{"compound": "BeNH", "space_group": "P4/nmm", "method": "DFT-HSE06", "theoretical E_g [eV]": 4.65}
{"compound": "In2PbTl2Cl6", "space_group": "C2/m", "method": "DFT-HSE06", "theoretical E_g [eV]": 2.65}
{"compound": "MgSi2B12", "space_group": "Pnma", "method": "DFT-HSE06", "theoretical E_g [eV]": 2.64}
{"compound": "BaCdSb", "space_group": "C2/m", "method": "r2SCAN+rVV10", "theoretical E_g [eV]": 0.53}
{"compound": "Cr2BiGeO8", "space_group": "Cmmm", "method": "DFT-HSE06", "theoretical E_g [eV]": 0.13}
{"compound": "RbYGeS4", "space_group": "P21/m", "method": "DFT-HSE06", "theoretical E_g [eV]": 3.14}
{"compound": "C2H5ClN4", "space_group": "P21/c", "method": "DFT-HSE06", "theoretical E_g [eV]": 5.57}
{"compound": "NbCs2Se2S", "space_group": "C2/m", "method": "r2SCAN+rVV10", "theoretical E_g [eV]": 1.13}